Simulation summary

MgTa<sub>3</sub>Fe<sub>8</sub> (space group P3m1), neutral Mg antisite on the Ta site (Mg<sub>Ta</sub>) (next to 12 Fe, 1 Mg and 3 Ta), 36-atom supercell, referenced to the pure elements by DFT (r2SCAN) (remark: doubtful: it includes the strain energy of another functional's geometry) → formation energy E<sub>f</sub> 0.41 eV
TiRhAl<sub>5</sub> (space group P4/mmm), neutral Ti-site vacancy (V<sub>Ti</sub>), 28 atoms/cell by DFT (r2SCAN) → average displacement of first-nearest-neighbor atoms away from the defect site -0.019 angstrom, max. displacement of host atoms 0.042 angstrom
SrMgZnGe<sub>2</sub>(100) surface (space group I-4m2), film thickness 6.6 Å by SG4 (remark: doubtful: it includes the strain energy of another functional's geometry) → surface energy 0.97 J m-2
Cu<sub>2</sub>Te (space group Cmcm), neutral Cu-site vacancy (V<sub>Cu</sub>) (10-fold site), Te-rich case, periodic cell with 36 atoms by DFT (r2SCAN) (remark: doubtful: it includes the strain energy of another functional's geometry) → formation energy E<sub>f</sub> 0.29 eV
ordered Sr<sub>0.5</sub>Ca<sub>0.5</sub>CuAs (space group P-3m1), substitutional Te on the As site (Te<sub>As</sub>), sublattice concentration 1/8 by DFT (PBEsol) → average DOS within approximately ±0.4 eV of the Fermi level 0.320 states/eV per atom
ordered Ni<sub>5</sub>Si<sub>0.5</sub>Ge<sub>0.5</sub> (space group P-1) by DFT (r2SCAN) (remark: doubtful: it includes the strain energy of another functional's geometry) → formation energy referenced to the C2/m phases of Ni<sub>5</sub>Si and Ni<sub>5</sub>Ge 1.113 meV per atom
Ru<sub>5</sub>Co (space group P-3m1), substitutional Ag on the Ru site (Ag<sub>Ru</sub>) (site 5 of 5), with 10% silver by DFT (r2SCAN) → average DOS within approximately ±0.4 eV of the Fermi level 0.840 states/eV per atom, spin polarisation near the Fermi level -7.00 %, net μ<sub>spin</sub> per cell 3.26 μB, largest on-site spin moment 1.823 μB
PdAgS<sub>4</sub> (space group P2/c), neutral S antisite on the Pd site (S<sub>Pd</sub>), 24 atoms/cell by hybrid DFT (HSE06) (remark: doubtful: the cell's symmetry or starting geometry may have kept it from a lower structure) → average DOS within approximately ±0.4 eV of the Fermi level 0.402 states/eV per atom
AgCu<sub>2</sub>Sn<sub>4</sub>, thin (10-11)-oriented layer, with a thickness of about 7 Å, orientation given in the ordered crystal's own axes by DFT-LDA → E<sub>vac</sub> − E<sub>F</sub> 4.27 eV
CaPt<sub>6</sub>B<sub>2</sub> (space group P6/mmm) by DFT (PBEsol) → E<sub>f</sub> -0.56 eV per atom
HgZn<sub>5</sub>Te<sub>6</sub> (space group P3m1), neutral Zn antisite on the Te site (Zn<sub>Te</sub>) (site 3 of 6), 36-atom supercell, referenced to the pure elements by DFT (r2SCAN) → formation energy E<sub>f</sub> 3.84 eV
Hf<sub>2</sub>ZrC<sub>2</sub>N(11-20) surface (space group P-3m1), film thickness 4.9 Å by DFT (PBEsol) → average DOS within approximately ±0.2 eV of the Fermi level 0.454 states/eV per atom
YbPdPt<sub>4</sub> (space group Cmmm) by SevenNet-0 (machine-learned potential) → Debye temperature Θ<sub>D</sub> from the average sound velocity 226.7 K
tetrataenite (NiFe), substitutional Re on the Ni site (Re<sub>Ni</sub>), sublattice concentration 1/16 by BEEF-vdW (remark: doubtful) → average DOS within approximately ±0.4 eV of the Fermi level 0.824 states/eV per atom, spin polarisation near the Fermi level -38.24 %, net μ<sub>spin</sub> per cell 48.96 μB, largest on-site spin moment 2.624 μB
Ag<sub>3</sub>SO<sub>4</sub>F (space group P-43m), substitutional Cd on the Ag site (Cd<sub>Ag</sub>), sublattice concentration 1/12 by r2SCAN+D4 (remark: doubtful) → ΔE<sub>sub</sub> -0.91 eV
ThCr2Si2-type SmCo2Si2, (101) slab, film thickness 10.8 Å by MACE-MPA-0 (machine-learned potential) → surface energy 1.86 J m-2
YScTa<sub>2</sub>Ir<sub>4</sub>Sb<sub>4</sub> (space group Pm) by hybrid DFT (HSE06) → a-axis lattice constant 6.275 angstrom, b 4.440 angstrom, lattice parameter c 8.888 angstrom, mass per unit volume 11.75 g/cm³, average nearest-neighbor distance 2.626 angstrom, β (conventional cell) 90.23 degrees
HfZrAg2 (space group P4mm), Nb substituting for Zr, 25% Nb by hybrid DFT (HSE06) → average DOS within approximately ±0.4 eV of the Fermi level 0.423 states/eV per atom
La<sub>3</sub>AuZn<sub>2</sub> (space group P4/mmm) by hybrid DFT (HSE06) (remark: doubtful: it includes the strain energy of another functional's geometry) → E<sub>f</sub> -0.50 eV per atom
Pb<sub>2</sub>CdS<sub>3</sub>(001) surface (space group Cmcm), film thickness 5.8 Å by DFT (PBEsol) → electron affinity 3.33 eV
La<sub>3</sub>IrIn<sub>3</sub>Sn<sub>2</sub> (space group P-62m) by vdW-DF → average DOS within approximately ±0.4 eV of the Fermi level 0.441 states/eV per atom
Ta<sub>3</sub>W<sub>2</sub>Mo (space group P2/m) by vdW-DF3-opt2 (remark: doubtful: it includes the strain energy of another functional's geometry) → E<sub>f</sub> -0.07 eV per atom
Cu<sub>2</sub>HgGeS<sub>2</sub>Se<sub>2</sub> (space group Fmm2), substitutional In on the Hg site (In<sub>Hg</sub>), sublattice concentration 1/4 by hybrid DFT (HSE06) (remark: doubtful: it includes the strain energy of another functional's geometry) → ΔE<sub>sub</sub> 0.14 eV
FeCo<sub>7</sub>(11-20) surface (space group P-6m2), film thickness 6.1 Å by hybrid DFT (HSE06) → E<sub>vac</sub> − E<sub>F</sub> 4.19 eV
AuCoO<sub>2</sub> (space group P6<sub>3</sub>/mmc), substitutional Mn on the Co site (Mn<sub>Co</sub>), sublattice concentration 1/8 by BEEF-vdW → net μ<sub>spin</sub> per cell 3.907 μB, largest on-site spin moment 3.282 μB
In<sub>7</sub>P<sub>2</sub>As<sub>2</sub>Sb<sub>3</sub> (space group Cm), substitutional Bi on the As site (Bi<sub>As</sub>) (site 2 of 2), sublattice concentration 1/6 by DFT (r2SCAN) → ΔE<sub>sub</sub> 0.76 eV
Ru3Ga2Al, (010) film, about 13 Å thick ({110} on the underlying cubic axes) by hybrid DFT (HSE06) → E<sub>vac</sub> − E<sub>F</sub> 4.70 eV
η2-AlCu, substitutional Cd on the Al site (Cd<sub>Al</sub>) (next to 5 Al and 6 Cu), sublattice concentration 1/15 by hybrid DFT (HSE06) → average DOS within approximately ±0.4 eV of the Fermi level 0.164 states/eV per atom
IrAlO4 (space group Cmmm), (100) surface, 9.3 Å film by DFT (PBEsol) → E<sub>vac</sub> − E<sub>F</sub> 7.10 eV
MoP<sub>2</sub> (space group Cmc2<sub>1</sub>), substitutional Au on the Mo site (Au<sub>Mo</sub>), sublattice concentration 1/12 by r2SCAN+SOC (remark: doubtful: it includes the strain energy of another functional's geometry) → ΔE<sub>sub</sub> 3.99 eV
Pb<sub>2</sub>SnS<sub>2</sub>Te(11-20) surface (space group P-3m1), film thickness 4.3 Å by LAK → electron affinity 3.21 eV
MgZrGa<sub>6</sub> (space group P4/mmm), substitutional Hg on the Ga site (Hg<sub>Ga</sub>) (site 2 of 2), sublattice concentration 1/24 by DFT (PBEsol) → ΔE<sub>sub</sub> 0.33 eV